Calculations on Rb2KAs (space group P63/mmc) with HSE06 hybrid DFT yield a V/N of 41 Å3/atom. With TM, we obtain for 9R-ZnS (remark: doubtful: the cell isn't fully relaxed) a reciprocal of the direction-averaged inverse hole effective mass of 0.461 m_0. As measured, ZnS (wurtzite, P63mc) has a hole mass of 0.6 m_e. With DD-r²SCANH, we obtain for Sr2Sc2O5 (space group P4/mmm) (-2.25% biaxial strain in the (100) plane) a calculated Eg (direct) of 4.619 eV. Calculations on Ta2VSnSe8 (space group P3m1) (-3% uniaxial strain along [11-20]) with HSE06 hybrid DFT yield a calculated bandgap of 0.0 eV.